Simulation summary

| crystal | case | theory | remark | result |
|---|---|---|---|---|
| isolated neutral Rb–Te atom pair | collision treated classically, repulsive wall only, lowest state found, as a function of relative translational energy | scalar-relativistic CCSD(T) | not checked against measurements | σm at 100 eV 5.66 Å²; σm at 300 eV 3.43 Å²; σm at 1000 eV 1.86 Å²; σm at 3000 eV 0.974 Å² |
| isolated neutral As–Sb atom pair | collision treated classically, repulsive wall only, lowest state found, as a function of relative translational energy | scalar-relativistic LDA | not checked against measurements | σm at 100 eV 4.68 Å²; σm at 300 eV 3.00 Å²; σm at 1000 eV 1.69 Å²; σm at 3000 eV 0.882 Å² |
| isolated neutral Cs–Hg atom pair | collision treated classically, repulsive wall only, lowest state found, as a function of relative translational energy | scalar-relativistic r2SCAN | not checked against measurements | σm at 100 eV 6.14 Å²; σm at 300 eV 3.99 Å²; σm at 1000 eV 2.34 Å²; σm at 3000 eV 1.30 Å² |
| an isolated pair of neutral Cl and Cs atoms | lowest electronic state found, classical scattering by the repulsive part of the potential, by centre-of-mass energy | scalar-relativistic PBE0 | not checked against measurements | σm at 100 eV 4.97 Å²; σm at 300 eV 2.91 Å²; σm at 1000 eV 1.41 Å²; σm at 3000 eV 0.679 Å² |
| isolated neutral Si–Xe atom pair | collision treated classically, repulsive wall only, lowest state found, as a function of relative translational energy | scalar-relativistic CCSD(T) | not checked against measurements | σm at 100 eV 4.66 Å²; σm at 300 eV 2.62 Å²; σm at 1000 eV 1.30 Å² |
| isolated neutral Rb–Re atom pair | collision treated classically, repulsive wall only, lowest state found, as a function of relative translational energy | scalar-relativistic PBE0 | not checked against measurements | σm at 100 eV 5.05 Å²; σm at 300 eV 3.26 Å²; σm at 1000 eV 1.84 Å²; σm at 3000 eV 1.02 Å² |
| an isolated pair of neutral Li and Tl atoms | lowest electronic state found, classical scattering by the repulsive part of the potential, by centre-of-mass energy | scalar-relativistic r2SCAN | not checked against measurements | σm at 100 eV 2.40 Å²; σm at 300 eV 1.27 Å²; σm at 1000 eV 0.563 Å²; σm at 3000 eV 0.237 Å² |
| an isolated pair of neutral Al and I atoms | lowest electronic state found, classical scattering by the repulsive part of the potential, by centre-of-mass energy | scalar-relativistic Hartree-Fock | not checked against measurements | σm at 100 eV 4.27 Å²; σm at 300 eV 2.45 Å²; σm at 1000 eV 1.24 Å²; σm at 3000 eV 0.580 Å² |